First-principles data

GGA-PBEsol run on monoclinic ScAl5N6 (scandium aluminum nitride) [Cm, #8], Si_N (site 5 of 6), 1/18 substitution (remark: doubtful) finished: substitution energy = 6.78 eV
r²SCAN run on Al6PAs2Sb3 [P3m1], Si substituting for Sb (site 3 of 3), 1 in 12 finished: substitution energy = 0.93 eV
revPBE run on cubic AlAs, Zn_Al, 1/16 substitution (remark: doubtful: it includes the strain energy of another functional's geometry) finished: substitution energy = 1.17 eV
GGA-PBEsol run on CuPt-ordered InGaP2 [R3m], S substituting for P (next to 1 P), 1 in 14 finished: substitution energy = 0.10 eV
rev-vdW-DF2 run on ScGe2SbTe5 [P3m1], Bi substituting for Ge (site 2 of 2), 1 in 8 finished: substitution energy = 0.51 eV
MACE-MPA-0 (machine-learned potential) run on monoclinic ordered Hf0.25Zr0.5Ti0.25N [P2/m, #10], Mo_Zr (site 2 of 2), 1/8 substitution finished: substitution energy = 2.60 eV
SevenNet-0 (machine-learned potential) run on HfZrGe2O8 [I-4m2], Sb substituting for Ge (site 1 of 2), 1 in 6 finished: substitution energy = 2.27 eV
LAK run on Ti2CSn MAX phase [P63/mmc, #194], Pb_Sn, 1/8 substitution (remark: doubtful: it includes the strain energy of another functional's geometry) finished: substitution energy = 0.66 eV
GGA-PBEsol run on ZrGe3Si2N8 [Imm2], Sn substituting for Ge (6-fold site), 1 in 6 (remark: doubtful: it includes the strain energy of another functional's geometry) finished: substitution energy = 1.01 eV
r²SCAN run on tetragonal ordered AgIn0.5Ga0.5Te2 [I-4, #82], Ti_Ga, 1/5 substitution finished: substitution energy = -0.33 eV
r²SCAN run on trigonal Pb6SSe3Te2 [P3m1, #156], In_Pb (site 6 of 6), 1/18 substitution finished: substitution energy = 0.66 eV
GGA-PBE run on orthorhombic ordered W0.75Mo0.25Se1.5Te0.5 [Pmm2, #25], Sb_Te, 1/4 substitution (remark: doubtful: it includes the strain energy of another functional's geometry) finished: substitution energy = 1.41 eV